DFT results

We ran HSE06 on a neutral C-site vacancy in AlYCO (P63mc, No. 186) (32-atom host supercell) and found that its computed widest gap near the Fermi level is 0.914 eV, its computed gap between filled and empty levels is 0.090 eV, its net spin moment of the cell is 0.000 μB and its largest spin moment on one atom is 0.002 μB.

We ran HSEsol on the Cu3Si (0001) surface (P63/mmc, No. 194) (t_film = 8.1 Å) (remark: doubtful: it includes the strain energy of another functional's geometry) and found that its surface energy is 1.33 J/m2.

We ran r2SCAN on a neutral Co antisite on the Pd site in PdCoRh2Sc4 (R-3m, No. 166) (32-atom host supercell) and found that its mean outward shift of the defect site's first shell of neighbours is -0.032 Å and its largest shift of a host atom is 0.057 Å.

We ran PBEsol on AlZnFe2 (P4/mmm, No. 123) and found that its net moment is 1.00 μB/atom.

When RaLi2SiS4 (I-42m, No. 121) is calculated with N12, the hole mass (harmonic mean over directions) is 1.191 m_e.

When a Mn substitutional on Au in Au2Nb (P6/mmm, No. 191) (1/18 substitution) is calculated with HISS, the density of states within about 0.4 eV of the Fermi level is 0.266 states/eV per atom, the spin polarisation near the Fermi level is -14.31 % and the largest spin moment on one atom is 4.428 μB.

We ran PBEsol on PdMnSrAs2 (I-4m2, No. 119) and found that its energy of formation is -0.66 eV/atom.

When Li substituting for Ag (next to 11 Ag and 1 As) in Ag8As (I4/mmm) (1 in 24) is calculated with HSE06 (remark: doubtful: it includes the strain energy of another functional's geometry), the substitution energy is -0.64 eV.

We ran r2SCAN on a Ge substitutional on Al in AlScY2N4 (I-4, No. 82) (1/4 substitution) and found that its lattice constant a is 4.995 Å, its lattice constant c is 9.679 Å, its mean distance from the doped site to its 4 nearest neighbours is 1.906 Å and its change in volume per atom is 0.447 %.

We ran HSE06 on a neutral Hf antisite on the Al site (site 2 of 4) in Al8HfSc3 (Cm, No. 8) (36 atoms per supercell, pure elements as reference) (remark: doubtful: it includes the strain energy of another functional's geometry) and found that its defect formation energy is 1.92 eV.

We ran PBEsol on the Zn2CdO3 (010) surface (Cc, No. 9) (t_film = 10.1 Å) and found that its computed band gap is 0.66 eV.

When Zn2HgS2Se (P3m1, No. 156) is calculated with LDA, the mean electron mass is 0.05 m_e.

When neutral B at an interstitial site in Ir7Si (Fm-3m, No. 225) (32-atom host supercell) is calculated with OFR2, the density of states within about 0.4 eV of the Fermi level is 0.715 states/eV per atom.

When a (111) film of V (about 8 Å thick, with W for the outermost V) is calculated with LDA, the density of states within about 0.2 eV of the Fermi level is 1.080 states/eV per atom.

We ran HSE06+D3(BJ) on a neutral Se-site vacancy (site 2 of 3) in Pt5S2Se3Te5 (P3m1, No. 156) (60-atom host supercell) and found that its density of states within about 0.4 eV of the Fermi level is 0.239 states/eV per atom.

We ran HSE06 on NbZr5B3C2 (C2/m, No. 12) and found that its density of states within about 0.4 eV of the Fermi level is 0.264 states/eV per atom and its energy of mixing from Zr5NbC5 and Zr5NbB5 in the C2/m structure is -40.64 meV/atom.

When a Cl substitutional on C (site 5 of 7) in Nb3TaTi3C7 (R3m, No. 160) (14.3% Cl-doped) is calculated with PBEsol, the density of states within about 0.4 eV of the Fermi level is 0.378 states/eV per atom.

When CdZn2HgS4 (Pm, No. 6) is calculated with vdW-DF3-opt1, the hole mass (harmonic mean over directions) is 0.232 m_e and the energy of mixing from HgZn3S4 and HgCd3S4 in the Amm2 structure is 16.66 meV/atom.

We ran HSEsol on the Ag4Au4Pt (001) surface (I4/mmm, No. 139) (t_film = 6.2 Å) and found that its computed band gap is 0.00 eV.

We ran r2SCAN on a neutral Hf-site vacancy (6-fold site) in Hf3B2Bi (P63/mmc, No. 194) (36 atoms per supercell, pure elements as reference) and found that its defect formation energy is 8.41 eV.

When AuAg2Pd5 (Cmmm, No. 65) is calculated with r2SCAN, the computed band gap is 0.00 eV.

When a neutral N-site vacancy (next to 6 Zr) in ZrHfCN (P3m1, No. 156) (32-atom host supercell) is calculated with OFR2, the density of states within about 0.4 eV of the Fermi level is 0.271 states/eV per atom.

We ran optPBE-vdW on Rb2MnHgCl6 (I4/mmm) (remark: not the ground state) and found that its computed gap between filled and empty levels is 0.000 eV.

When the HgS (100) surface (Pmn21, No. 31) (t_film = 15.3 Å) is calculated with r2SCAN, the mean distance to the nearest neighbour is 2.410 Å, the distance between the film's outermost nuclei is 14.32 Å and the shortest distance between two atoms is 2.354 Å.